G0W0@r²SCAN on r²SCAN+rVV10 geometries run on wurtzite-type AlN, film orientation (0001), biaxial strain ε = -1% (remark: the same calculation in HSE06 missed its lab check) finished: calculated band gap Eg = 6.65 eV
HSE06 on r²SCAN+rVV10 geometries run on Si-doped t-ZrO2 (P42/nmc, 6.25% Si on cation sites), epitaxially strained to the (111) plane of the polar phase at +1% biaxial strain, in its own lowest-energy orientation, single Zr30Si2O64 SQS (remark: not checked against measurements; the tetragonal cell is distorted, and is tetragonal only on average) finished: calculated band gap Eg (counting any defect levels) = 5.75 eV